Q: What does r2SCAN+rVV10 give for a (011) slab of Br$_6$CsIn$_3$ [Pnnm] (remark: may be polar)?
A: The specific surface energy is 0.3 J/m^2.

Q: What does r2SCAN give for a (101) slab of N$_2$O$_3$Zr$_3$ [P-1]?
A: The specific surface energy is 1.1 J/m^2.

Q: What does r2SCAN give for a (100) slab of Ga$_6$Os$_4$SiZn [P2] (remark: may be polar)?
A: The specific surface energy is 1.8 J/m^2.

Q: What does r2SCAN give for the (20-21) surface of ReAu5Bi6Sb6 [P-3] (remark: perhaps lowered by a distortion)?
A: The specific surface energy is 0.5 J/m^2.

Task: estimate the r2SCAN+U result for a (10-14) slab of Al$_2$GeNiO$_6$ [R3].
Answer: specific surface energy 1.7 J/m^2

Task: estimate the r2SCAN result for a (102) slab of Cu$_2$IrRh [P4mm].
Answer: specific surface energy 2.0 J/m^2

Task: estimate the r2SCAN result for a (331) slab of CoFeP [F-43m].
Answer: specific surface energy 1.6 J/m^2

Q: What does r2SCAN give for a (331) slab of ordered Ta$_{0.5}$Nb$_{0.5}$W [Fm-3m]?
A: The specific surface energy is 3.2 J/m^2.

Q: What does r2SCAN give for a (001) slab of La$_8$MoO$_{32}$PtTa$_6$ [P1]?
A: The specific surface energy is 1.1 J/m^2.

Q: What does r2SCAN give for the (211) surface of Ta2O5 [I-4] (remark: may be polar)?
A: The specific surface energy is 1.3 J/m^2.

Q: What does r2SCAN give for a (22-1) slab of HfW$_7$ [C2/m]?
A: The specific surface energy is 3.2 J/m^2.

Task: estimate the r2SCAN result for a (101) slab of CaLaLiO$_6$W [Pc].
Answer: specific surface energy 0.9 J/m^2

Task: estimate the r2SCAN result for the (10-10) surface of PmAl3 [P63/mmc].
Answer: specific surface energy 1.1 J/m^2

Task: estimate the r2SCAN+rVV10 result for a (11-20) slab of NaSSeTa [P6$_3$mc].
Answer: specific surface energy 1.1 J/m^2

Task: estimate the r2SCAN result for a (331) slab of Br$_6$HfIn$_2$ [Fm-3m] (remark: perhaps lowered by a distortion).
Answer: specific surface energy 0.0 J/m^2

Task: estimate the r2SCAN result for the (010) surface of SmCo2RuB2 [Cmmm].
Answer: specific surface energy 2.4 J/m^2

Q: What does r2SCAN give for a (0001) slab of C$_6$Hf$_4$O$_2$Ta$_2$Ti [P-3m1]?
A: The specific surface energy is 0.0 J/m^2.

Task: estimate the r2SCAN result for a (0001) slab of Cu$_3$Mg$_2$Pt [R-3m].
Answer: specific surface energy 1.6 J/m^2

Q: What does r2SCAN+rVV10 give for a (001) slab of CoGeSe [P2$_1$/c] (spin polarisation off)?
A: The specific surface energy is 1.2 J/m^2.

Task: estimate the r2SCAN result for the (0001) surface of B6AsN4 [P-3].
Answer: specific surface energy 0.1 J/m^2

Task: estimate the r2SCAN+rVV10 result for a (0001) slab of MnTe$_2$Zn [R3m] (remark: may be polar).
Answer: specific surface energy 0.7 J/m^2

Q: What does r2SCAN give for a (021) slab of K$_5$NbO$_5$ [C2/c] (remark: perhaps lowered by a distortion)?
A: The specific surface energy is 0.4 J/m^2.

Task: estimate the r2SCAN result for the (011) surface of orthorhombic NiGe [Pnma] (no spin).
Answer: specific surface energy 1.3 J/m^2

Q: What does r2SCAN give for a (151) slab of B$_4$BeW$_4$ [Cmcm]?
A: The specific surface energy is 2.3 J/m^2.

Q: What does r2SCAN give for a (102) slab of As$_2$Hf$_2$PdRu [I-42d]?
A: The specific surface energy is 1.8 J/m^2.

Q: What does r2SCAN+U give for a (110) slab of double perovskite CoNbO$_6$Sr$_2$ [Fm-3m] (spin polarisation off)?
A: The specific surface energy is 1.7 J/m^2.

Q: What does r2SCAN give for a (201) slab of Cd$_3$Na$_{14}$O$_{20}$Sb$_4$ [P1]?
A: The specific surface energy is 0.9 J/m^2.

Task: estimate the r2SCAN result for a (0001) slab of CaPd$_5$ [P6/mmm].
Answer: specific surface energy 1.4 J/m^2

Task: estimate the r2SCAN result for a (001) slab of B$_2$Mn$_5$Si [I4/mcm].
Answer: specific surface energy 2.1 J/m^2

Task: estimate the r2SCAN+rVV10 result for a (31-1) slab of ordered ZnSnSb$_{1.5}$As$_{0.5}$ [C2].
Answer: specific surface energy 0.6 J/m^2

Task: estimate the r2SCAN result for a (111) slab of AgMnS$_2$ [I-42d].
Answer: specific surface energy 0.5 J/m^2

Task: estimate the r2SCAN+rVV10 result for a (11-20) slab of Ag$_3$S$_6$Sb$_2$Sc [R3].
Answer: specific surface energy 0.5 J/m^2